Simulation summary

low-cristobalite SiO2(101) (single-silanol coverage: 4.9 nm⁻²), band of the Si-O stretch of OH bonded to Si (mixed with the motion of the slab's own bonds; the highest in wavenumber of 3 such; one mode per cell) at the reacting site after the step O-H* + Si(nPr)(OMe)3 → O-Si(OMe)3* + C3H8, lateral cell size 1.6 nm² by r²SCAN+rVV10 (remark: the product may have lower forms) => mean length of the stretching bonds 1.608 Å, Cartesian force constant between the bond's two atoms (along the bond) 29.5 eV/Å², share of the named motion in the band 65 %
ruthenium (P6_3/mmc), unsupported (11-20) film with a thickness of 0.68 nm, made, 5 atomic layers thick, top surface covered by an ordered chlorine overlayer at 5 atoms nm⁻² by r²SCAN (remark: magnetic here, unlike the bulk, perhaps spuriously; functionals differ widely on its moments) => largest atomic magnetic moment 1.04 μB, lowest atomic magnetic moment (negative if opposed to the largest) -0.91 μB, net sum of the atomic magnetic moments (per 11-atom cell) 0.34 μB
Al3Y (P63/mmc), interstitial C next to a vacancy of Y by r²SCAN (remark: probably only metastable against splitting into two defects; another form has nearly the same energy) => relaxation volume (288-site supercell) -3.5 Å³, distance from the defect atom to the nearest Al atom 1.95 Å, distance from the C defect atom to the center of the vacant site 2.33 Å, Bader charge of the C defect atom -2.62 e
AlH(N(CH3)3) adsorbed on Al-terminated D023-ZrAl3(110) by rev-vdW-DF2 => net Bader charge on the adsorbate -0.26 e, work function change on adsorption (one adsorbate per 1.47 nm²) -1.11 eV, highest harmonic wavenumber of the adsorbate 3042 cm-1
amorphous In-Ga-Zn-O (In:Ga:Zn = 1:3:6), O atom (bonded to 4 Zn; 3.30 Å from the defect) at an O vacancy (charge 0; the missing O was bonded to 2 Ga and 1 Zn; nearest metals Ga at 1.0 Å, Ga at 2.0 Å, Zn at 2.4 Å, Zn at 3.1 Å and Zn at 3.6 Å) by HSE06 on r²SCAN geometries (remark: such values missed their lab check; a learned potential made the glass) => quadrupole coupling C_Q of ¹⁷O -0.87 MHz
wurtzite GaN with Be on 16.7% of the cation sites and Ge on 16.7% of the cation sites, stress-free, one quasi-random Ga32Be8Ge8N48 cell, single domain by r²SCAN (remark: not checked against measurements) => elastic constant C11 362 GPa, elastic constant C12 121 GPa, elastic constant C13 90 GPa, elastic constant C33 398 GPa, elastic constant C44 103 GPa
cubic yttrium oxide, Cl(O), total magnetization (μB): 0 for q = +1, 1 for q = 0 by r²SCAN (remark: from an extrapolated curve; such barriers missed their lab check, and real ones can be far lower) => classical capture barrier from the configuration-coordinate curves (electron capture at charge +1) 0.07 eV, Marcus capture barrier (electron capture at charge +1) 0.07 eV
Al(N(CH3)2)Cp adsorbed on Al/Ru-terminated RuAl(110) by rev-vdW-DF2 (remark: an adsorbate's ring lies on the surface, and has nearly left its metal; some starts fell apart, so it may be short-lived) => shortest bond from adsorbate Al to surface Ru 2.46 Å, shortest bond from adsorbate Al to surface Al 2.59 Å, shortest bond from adsorbate N to surface Ru 2.31 Å, shortest bond from adsorbate C to surface Ru 2.23 Å, Al-N bond length within the adsorbate 1.90 Å, C-N bond length within the adsorbate 1.47 Å
sapphire (alumina), Se(O), charge +1, spin 1/2, about C2 symmetry, nucleus: Al with 6 O at 1.85 to 2.04 Å, 4.74 Å from the atom with the most spin, mean of 2 alike by PBEsol on HSE06 geometries (remark: this charge is never the stable one) => quadrupole coupling eQVzz/h of ²⁷Al 2.99 MHz, net spin on the atom (in its Voronoi cell) 0.006 electrons
isolated slab of 6 cation layers cleaved from bulk Fm-3m fluorite CeO2 parallel to (111), 1×2 cell, bare faces, 2 lanthanum in place of cerium and 1 oxygen vacancy per 102 Å² cell, dopants in the first cation layer from the surface by r²SCAN+rVV10 (remark: not checked against measurements; the k-mesh can miss a band edge) => ionisation energy (face near the dopants) 6.34 eV, ionisation energy (far face) 6.54 eV, electron affinity (face near the dopants) 4.29 eV, electron affinity (far face) 4.49 eV, calculated band gap (counting any surface states) 2.0 eV
Si–Ge bond cleavage in Si(GeH3)(OH)2-GeH3 (a cluster model of SiGe) by F⁻ in aqueous solution, associative pathway, 4 additional explicit waters, etchant concentration 1 mol/L by PBE0-D3(BJ)/SMD//B3LYP-D4 (remark: this method missed its lab check; the change with temperature is unreliable; ωB97M-V's barriers for Ge and SiGe are far above those from measured etch rates) => log10 of the Eyring rate per bond in s⁻¹ (80 °C, 1 mol/L of etchant) 5.9
non-crystalline In-Zn oxide of metal composition In:Zn = 2:1, O atom (bonded to 2 In and 2 Zn; 3.98 Å from the defect) at interstitial H (charge -1; as a hydroxyl; nearest metals In at 2.4 Å, In at 2.5 Å, Zn at 2.6 Å, In at 2.7 Å and In at 2.8 Å) by LAK on r²SCAN geometries (remark: such values missed their lab check; a learned potential made the glass; it may ionize in a larger cell; metals trap two of the electrons, and in HSE06 such forms are almost never as stable as charge +1; includes a lasting rearrangement of the glass) => quadrupole coupling C_Q of ¹⁷O 2.21 MHz
Ge (Fd-3m), Pb on Ge's site at the 30° Shockley partial, Burgers vector 1/6⟨112⟩, line along ⟨110⟩, glide plane (111), core structure: glide set, with its core atoms paired along the line, one defect per 16.1 Å of line by dielectric-dependent r²SCAN hybrid on r²SCAN geometries (remark: the same calculation in r2SCAN missed its lab check in Si; an electronic state is unsure) => binding energy to the dislocation (positive if they attract, charge 0) 0.35 eV
oxygen interstitial (O_i) in amorphous In-Ga oxide with In:Ga = 1:1, site mean by DD-PBE0 (remark: a learned potential made the glass; not checked against measurements; it may sooner change its charge at most sites; a lower hop is often missed) => lowest single-hop barrier (charge 0, the O-O bond passes to another pair of O) 1.29 eV
V_Si near the SiO2/Si0.75Ge0.25(001) interface (Si0.75Ge0.25 strain-relaxed), 3.8 angstroms inside the Si0.75Ge0.25 from interface 1, at a site with 1 Ge and 3 Si bonds by TASK (remark: one site in one model; shallow levels aren't counted; includes a wider rearrangement of the stack; the defect moves or rebonds away from this site) => stable charge across the gap of Si0.75Ge0.25 0.00 e
ceria (Fm-3m), fluorite structure, (001)[100] shear, other stress components relaxed by r²SCAN (remark: not checked against measurements; approximate; only a few wavevectors were tested) => true stress at the first instability (by a soft phonon) 12.9 GPa, engineering shear strain at the first instability 24.5 %